| Formula | Space group | System | Functional | Largest spin moment on one atom [μB] |
|---|---|---|---|---|
| PbFCl-type NdSF | - | - | DFT-PBEsol | 2.873 |
| europium hydride chloride (EuHCl) | P4/nmm, no. 129 | - | DFT-HSE06 | 6.712 |
| EuLiTeF | P4/nmm, no. 129 | - | LDA (VWN) | 6.797 |
| CrSCl | - | sheet, two layers, parallel, Cl over Cl | LDA (VWN) | 2.796 |